{"formula": "TiPt₂S₂Se₄", "case": "sheet", "xc": "DFT (PBEsol)", "remark": "doubtful", "electron affinity χ [eV]": 4.93}
{"formula": "ZrTiSnSe₆", "case": "sheet, +1.2% in-plane biaxial strain", "xc": "HSE06 hybrid DFT", "electron affinity χ [eV]": 5.27}
{"formula": "WSSe", "case": "sheet", "xc": "DFT (PBEsol)", "remark": "doubtful", "electron affinity χ [eV]": 3.31}
{"formula": "W₂MoS₅Se", "case": "sheet, uniaxial strain of +1% parallel to the shortest primitive vector, no Poisson relaxation", "xc": "DFT (PBEsol)", "remark": "doubtful", "electron affinity χ [eV]": 4.14}
{"formula": "bismuth(III) selenide", "case": "sheet", "xc": "DFT (PBE)", "electron affinity χ [eV]": 5.27}
{"formula": "InSbTe₃", "case": "sheet, +3.2% in-plane biaxial strain", "xc": "MS2", "remark": "doubtful", "electron affinity χ [eV]": 4.99}
{"formula": "SnSSe", "case": "sheet", "xc": "DFT (PBE)", "electron affinity χ [eV]": 5.30}
{"formula": "gallium selenide", "case": "sheet, +1% in-plane biaxial strain", "xc": "DFT (PBEsol)", "electron affinity χ [eV]": 3.92}
{"formula": "zirconium diselenide", "case": "sheet", "xc": "DFT (PBEsol)", "electron affinity χ [eV]": 5.21}
{"formula": "ZnHgBr4", "case": "sheet, +1.2% biaxial strain in its plane", "xc": "SCAN", "electron affinity χ [eV]": 4.90}
{"formula": "ordered Sb₂Se₁.₅Te₁.₅", "case": "sheet, +3% in-plane biaxial strain", "xc": "HSE06@PBE", "electron affinity χ [eV]": 5.05}
{"formula": "PtSe2", "case": "sheet, +4% uniaxial strain in its plane, at right angles to a shortest lattice vector", "xc": "DFT (PBEsol)", "electron affinity χ [eV]": 4.45}
{"formula": "bismuth telluride", "case": "sheet", "xc": "DFT (PBEsol)", "electron affinity χ [eV]": 4.44}
{"formula": "GeSe", "case": "sheet, +2.4% uniaxial strain along a shortest lattice vector", "xc": "HSE06@PBE", "electron affinity χ [eV]": 3.33}
{"formula": "InBCO", "case": "sheet", "xc": "r2SCAN meta-GGA", "remark": "doubtful", "electron affinity χ [eV]": 6.37}
{"formula": "ordered W₀.₅Mo₀.₅Se₂", "case": "sheet", "xc": "vdW-DF-C09", "electron affinity χ [eV]": 3.93}